| formula | space group | case | method | result | experimental value |
|---|---|---|---|---|---|
| RbRuO3 | R-3m | - | r2SCAN meta-GGA | density ρ 5.099 g/cm³; ⟨d_NN⟩ 2.143 Å; a 5.401 Å; unit-cell parameter c 18.14 Å; average of the 6 shortest interatomic distances from the Rb site 2.917 Å | - |
| KLi3S2 | R-3m | - | r2SCAN meta-GGA | density ρ 1.856 g/cm³; a 4.088 Å; unit-cell parameter c 23.00 Å; average Li-site bond length (first coordination sphere) 2.491 Å | - |
| zinc-blende CdSe | F-43m | +0.8% biaxial strain in the (110) plane | HSE06 hybrid DFT | density ρ 5.424 g/cm³; ⟨d_NN⟩ 2.667 Å; minimum first-shell distance around Se 2.667 Å; longest Se bond length in the first coordination shell 2.673 Å; strain perpendicular to the (110) plane -0.748 % | unstrained CdSe (sphalerite, F-43m): density = 5.57 g/cm³ |
| PCl5 | P21/c | - | r²SCAN+D3(BJ) | density ρ 2.067 g/cm³; ⟨d_NN⟩ 2.064 Å; a 10.18 Å; cell parameter along the b axis 11.32 Å; unit-cell parameter c 11.62 Å; lattice parameter β (conventional cell) 90.59 deg | PCl5 (tetragonal, P4/n): density = 2.12 g/cm³ (X-ray density, X-ray diffraction) |
| orthorhombic ZnHF | No. 31 | - | r2SCAN meta-GGA | density ρ 4.758 g/cm³; ⟨d_NN⟩ 1.887 Å; a 2.922 Å; cell parameter along the b axis 4.473 Å; unit-cell parameter c 4.559 Å; average of the 6 shortest interatomic distances from the Zn site 1.941 Å | - |
| tetragonal HfTiNi2Cu2In2 | No. 82 | - | r2SCAN meta-GGA | density ρ 9.308 g/cm³; ⟨d_NN⟩ 2.596 Å; a 6.312 Å; unit-cell parameter c 12.55 Å | - |
| tetragonal Ca2Cu3AlGa4 | No. 115 | - | r2SCAN meta-GGA | density ρ 5.372 g/cm³; ⟨d_NN⟩ 2.601 Å; a 4.060 Å; unit-cell parameter c 10.81 Å; average Ga-site bond length (first coordination sphere) 2.509 Å | - |
| rhombohedral Sc3VHf3N8 | No. 166 | - | DFT (PBEsol) | density ρ 8.057 g/cm³; ⟨d_NN⟩ 2.130 Å; a 6.224 Å; unit-cell parameter c 15.36 Å; average of the 6 shortest interatomic distances from the V site 2.048 Å | - |
| cubic Ca2ZnWO6 | No. 225 | - | DFT (PBEsol) | density ρ 5.878 g/cm³; ⟨d_NN⟩ 2.089 Å; a 7.833 Å; average of the 12 shortest interatomic distances from the Ca site 2.770 Å | - |
| monoclinic ordered Ta0.25Nb0.75N | No. 8 | - | r2SCAN meta-GGA | density ρ 10.05 g/cm³; ⟨d_NN⟩ 2.202 Å | - |
| TiWMo2Co12 | P-6m2 | - | DFT (PBEsol) | density ρ 10.64 g/cm³; ⟨d_NN⟩ 2.442 Å; a 5.029 Å; unit-cell parameter c 8.060 Å; average of the 12 shortest interatomic distances from the Ti site 2.521 Å | - |
| orthorhombic W3VN4 | No. 42 | - | r2SCAN meta-GGA | density ρ 13.87 g/cm³; ⟨d_NN⟩ 2.140 Å; a 5.681 Å; cell parameter along the b axis 11.28 Å; unit-cell parameter c 9.845 Å; average of the 6 shortest interatomic distances from the V site 2.152 Å | - |
| cubic PtCu | No. 221 | - | r2SCAN meta-GGA | density ρ 16.01 g/cm³; ⟨d_NN⟩ 2.593 Å; a 2.994 Å; average of the 8 shortest interatomic distances from the Cu site 2.593 Å | PtCu (rhombohedral mineral, R-3m): density = 15.63 g/cm³ (calculated from X-ray cell) |
| Ag2PbSnO4 | P-6m2 | - | r2SCAN meta-GGA | density ρ 7.506 g/cm³; ⟨d_NN⟩ 2.170 Å; a 3.942 Å; unit-cell parameter c 9.955 Å; average of the 5 shortest interatomic distances from the Ag site 2.422 Å | - |
| ullmannite-type IrBiS | - | ε_[001] = -2.4%, uniaxial | HSE06 hybrid DFT | density ρ 12.58 g/cm³; ⟨d_NN⟩ 2.478 Å; minimum first-shell distance around S 2.415 Å; longest S bond length in the first coordination shell 2.603 Å; average strain perpendicular to the loading direction 0.503 % | unstrained IrBiS (pyrite type, P213): density = 12.41 g/cm³ (298 K, ordered, X-ray density) |
| orthorhombic In2GaYN4 | No. 38 | - | r2SCAN meta-GGA | density ρ 6.069 g/cm³; ⟨d_NN⟩ 2.065 Å; a 3.510 Å; cell parameter along the b axis 7.125 Å; unit-cell parameter c 9.723 Å; average of the 4 shortest interatomic distances from the Y site 2.206 Å | - |
| WCu7 | I4/mmm | - | r2SCAN meta-GGA | density ρ 10.77 g/cm³; ⟨d_NN⟩ 2.490 Å; a 4.155 Å; unit-cell parameter c 11.23 Å; average of the 12 shortest interatomic distances from the Cu site 2.626 Å | - |
| trigonal Sr3NbFe2S9 | No. 164 | - | DFT (PBEsol) | density ρ 4.182 g/cm³; ⟨d_NN⟩ 2.492 Å; a 6.577 Å; unit-cell parameter c 8.013 Å; average of the 2 shortest interatomic distances from the S site 2.324 Å | - |
| monoclinic BeZnHg4S2Se4 | No. 8 | - | HSE06 hybrid DFT | density ρ 7.072 g/cm³; ⟨d_NN⟩ 2.375 Å; a 7.111 Å; cell parameter along the b axis 12.42 Å; unit-cell parameter c 6.682 Å; lattice parameter β (conventional cell) 90.28 deg | - |
| orthorhombic CoNi6AgAl8 | No. 65 | - | DFT (PBEsol) | density ρ 6.270 g/cm³; ⟨d_NN⟩ 2.484 Å; a 5.810 Å; cell parameter along the b axis 23.38 Å; unit-cell parameter c 2.865 Å; average of the 12 shortest interatomic distances from the Co site 2.642 Å | - |
| cubic UIrSb | No. 216 | - | DFT (PBEsol) | density ρ 13.35 g/cm³; ⟨d_NN⟩ 2.815 Å; a 6.500 Å; average of the 8 shortest interatomic distances from the Ir site 2.815 Å | - |
| CdMg7O8 | P3m1 | - | r2SCAN meta-GGA | density ρ 3.460 g/cm³; ⟨d_NN⟩ 1.982 Å; a 3.301 Å; unit-cell parameter c 20.88 Å; average of the 4 shortest interatomic distances from the Mg site 1.981 Å | - |
| rhombohedral MgHg2Be2Te5 | No. 160 | - | r2SCAN meta-GGA | density ρ 6.010 g/cm³; ⟨d_NN⟩ 2.607 Å; a 4.369 Å; unit-cell parameter c 108.5 Å; average of the 4 shortest interatomic distances from the Be site 2.571 Å | - |
| tetragonal Mn2Fe5Ga | No. 139 | - | DFT (PBEsol) | density ρ 8.729 g/cm³; ⟨d_NN⟩ 2.396 Å; a 3.844 Å; unit-cell parameter c 11.81 Å; average of the 14 shortest interatomic distances from the Ga site 2.607 Å | - |